Task: estimate the r2SCAN meta-GGA result for orthorhombic ZnRhYSi [Pna21, no. 33].
Answer: atomic volume 17 Å³/atom